Computed values

Formula, Space group, Case, Method, Remark, Result, measured
CaF2-type cobalt disilicide, -, uniaxial strain ε = +1% along [111], PBE, -, lowest optical phonon at the zone centre (negative if imaginary) 317.2 cm⁻¹, -
ordered GaTe0.25Se0.25S0.5, -, "sheet, +1% equibiaxial in-plane strain", r²SCAN+D3(BJ), -, "hole mass (harmonic mean over directions) 0.220 m_e; energy relative to the unstrained cell 1.755 meV/atom; mean in-plane stress, positive in tension 0.944 N/m", -
In1 O6 Sc3, "R3, no. 146", -, SevenNet-0 (machine-learned potential), -, lowest optical phonon at the zone centre (negative if imaginary) 151.4 cm⁻¹, -
hcp Mg, P63/mmc, -1% biaxial strain in the (0001) plane, EAM (force field), without LO-TO splitting, highest zone-center phonon 322 cm⁻¹, "unstrained Mg (hcp, P63/mmc): highest zone-centre phonon 241 cm⁻¹ (290 K, Γ3+ mode, from force-constant fit to measured phonon data)"
ordered Hf0.5Ti0.5S0.5Se1.5, -, sheet, LDA, -, work function 5.64 eV, -
Fe6 Ga1 Sn1, "P4/mmm, no. 123", -, r2SCAN, -, magnetic moment 1.84 μB per atom, -
Na2 O3 V1, "Pnma, no. 62", -, PBE+U, -, largest spin moment on one atom 1.050 μB, -
Hf1 Si1 W1, "P3m1, no. 156", -, PBEsol, without LO-TO splitting, highest zone-center phonon 430 cm⁻¹, -